BiZr₄Sb in I4mm, no. 107 by DFT-r2SCAN -> states at the Fermi level per eV per atom of its element (Zr 4d) 0.84, states at the Fermi level per eV per atom of its element (Bi 6s) 0.007, states at the Fermi level per eV per atom of its element (Bi 6p) 0.095, states at the Fermi level per eV per atom of its element (Sb 5s) 0.008, states at the Fermi level per eV per atom of its element (Sb 5p) 0.096
CrHf₆As₂ in P6̄2m, no. 189 by DFT-r2SCAN -> states at the Fermi level per eV per atom of its element (Hf 5d) 0.59, states at the Fermi level per eV per atom of its element (Cr 3d) 0.78, states at the Fermi level per eV per atom of its element (As 4s) 0.006, states at the Fermi level per eV per atom of its element (As 4p) 0.057
V₄AgTe₈ in F4̄3m, no. 216 by r2SCAN+rVV10 -> states at the Fermi level per eV per atom of its element (Ag 4d) 0.15, states at the Fermi level per eV per atom of its element (V 3d) 0.19, states at the Fermi level per eV per atom of its element (Te 5s) 0.002, states at the Fermi level per eV per atom of its element (Te 5p) 0.26
PuCoGa in P-62m by DFT-r2SCAN -> states at the Fermi level per eV per atom of its element (Pu 6d) 0.44, states at the Fermi level per eV per atom of its element (Pu 5f) 1.52, states at the Fermi level per eV per atom of its element (Co 3d) 0.79, states at the Fermi level per eV per atom of its element (Ga 4s) 0.025, states at the Fermi level per eV per atom of its element (Ga 4p) 0.29
Al₄GaPd₃La₂ in P4̄m2, no. 115 by DFT-r2SCAN -> states at the Fermi level per eV per atom of its element (La 5d) 0.99, states at the Fermi level per eV per atom of its element (La 4f) 0.080, states at the Fermi level per eV per atom of its element (Pd 4d) 0.21, states at the Fermi level per eV per atom of its element (Ga 4s) 0.033, states at the Fermi level per eV per atom of its element (Ga 4p) 0.21, states at the Fermi level per eV per atom of its element (Al 3p) 0.63
BaNiSi in P4/nmm by r2SCAN+rVV10 -> states at the Fermi level per eV per atom of its element (Ba 5d) 0.53, states at the Fermi level per eV per atom of its element (Ni 3d) 0.47, states at the Fermi level per eV per atom of its element (Si 3p) 0.34
TbAsSe in Pnma, no. 62 by DFT-r2SCAN -> states at the Fermi level per eV per atom of its element (Tb 5d) 0.001, states at the Fermi level per eV per atom of its element (As 4s) 0.002, states at the Fermi level per eV per atom of its element (As 4p) 0.009, states at the Fermi level per eV per atom of its element (Se 4p) 0.002
CoVP in Pnma, no. 62 by DFT-r2SCAN -> states at the Fermi level per eV per atom of its element (V 3d) 0.12, states at the Fermi level per eV per atom of its element (Co 3d) 0.084, states at the Fermi level per eV per atom of its element (P 3p) 0.016
GaYGe in P3m1, no. 156 by DFT-r2SCAN -> states at the Fermi level per eV per atom of its element (Y 4d) 0.17, states at the Fermi level per eV per atom of its element (Ga 4s) 0.030, states at the Fermi level per eV per atom of its element (Ga 4p) 0.084, states at the Fermi level per eV per atom of its element (Ge 4s) 0.026, states at the Fermi level per eV per atom of its element (Ge 4p) 0.055
Y10IrAl3 in P63/mmc by DFT-r2SCAN -> states at the Fermi level per eV per atom of its element (Y 4d) 0.94, states at the Fermi level per eV per atom of its element (Ir 5d) 0.13, states at the Fermi level per eV per atom of its element (Al 3p) 0.47
ZnLa₄Ge₃ in Pmm2, no. 25 by DFT-r2SCAN -> states at the Fermi level per eV per atom of its element (La 5d) 0.64, states at the Fermi level per eV per atom of its element (La 4f) 0.064, states at the Fermi level per eV per atom of its element (Zn 3d) 0.009, states at the Fermi level per eV per atom of its element (Ge 4s) 0.020, states at the Fermi level per eV per atom of its element (Ge 4p) 0.17
Pd₄MgSc₂Y in R3̄m, no. 166 by DFT-r2SCAN -> states at the Fermi level per eV per atom of its element (Y 4d) 0.77, states at the Fermi level per eV per atom of its element (Sc 3d) 0.84, states at the Fermi level per eV per atom of its element (Pd 4d) 0.18